Computed values

| Formula | Symmetry | Case | Theory | Remark | Result |
|---|---|---|---|---|---|
| Sn4S2SeTe | I-4m2 | at the lattice parameters of Ge4S2SeTe | DFT-PBE | - | computed E_gap 0.0 eV |
| Ni3Pd3FeMn | P-4m2 | -0.5% [110] uniaxial strain | DFT-PBE | - | volume 13 Å³/atom |
| Hf2SnSrO6 | P4/mmm | - | DFT-PBEsol | doubtful | volume 14 Å³/atom |
| WMn3O8 | C2/m | - | DFT-PBE | - | density 6.318 g/cm³; mean nearest-neighbour distance 1.923 Å; b 5.764 Å; average distance from the W site to its 6 nearest neighbors 1.937 Å |